Simulation summary

(111) Fe₇CoRh₆ surface (P4/mmm, No. 123) by DFT (r2SCAN) → surface energy 2.3 J/m²
RbCaS (P4/nmm, No. 129) by DFT (r2SCAN) → volume 54 Å³ per atom
V3Mn4Ga (P4/mmm) by DFT (r2SCAN) → density 6.80 g/cm³, energy above competing phases -6 meV/atom, cohesive energy 3.99 eV/atom, states at Fermi level 0.36 per eV per atom
InCr₂BS₆ (C2/m, No. 12) by r2SCAN+rVV10 → formation energy -0.8 eV per atom